At the DFT-r2SCAN level, iron diphosphide (space group No. 140) shows a formation enthalpy of 0.1 eV per atom. Experiment gives FeP2 (Pnnm) a formation enthalpy of -46 kcal/mol (298 K).
According to r2SCAN+rVV10, VNi2 (space group No. 63) has a formation enthalpy of -0.2 eV per atom.
According to SOGGA, YHfGa6 (space group No. 123) has a formation enthalpy of -0.5 eV per atom.
According to PET-OMat-S (machine-learned potential), Pt6SiGe3 (space group No. 12) has a formation enthalpy of -0.5 eV per atom.
At the optB88-vdW level, Hf3Ti3Mo2Ga4 (space group No. 12) (remark: doubtful: it includes the strain energy of another functional's geometry) shows a formation enthalpy of -0.4 eV per atom.
At the DFT-PBEsol level, YPt2Al (space group P63/mmc) shows a formation enthalpy of -1.2 eV per atom.
According to rMS-RPBEl, K2SnH6 (space group P-3m1) has a formation enthalpy of 0.1 eV per atom.
At the DFT-HSE06 level, Mo2VSi3 (space group Amm2) shows a formation enthalpy of -0.3 eV per atom.
At the DFT-HSE06 level, MgRhSi (space group P-62m) (remark: doubtful: it includes the strain energy of another functional's geometry) shows a formation enthalpy of -0.7 eV per atom.
At the SCAN+rVV10 level, VGeW (space group I4mm) shows a formation enthalpy of -0.1 eV per atom.
At the DFT-PBEsol level, MgIrP (space group No. 187) shows a formation enthalpy of -0.5 eV per atom.
According to DFT (LDA), BeZn2S3 (space group No. 44) has a formation enthalpy of -1.0 eV per atom.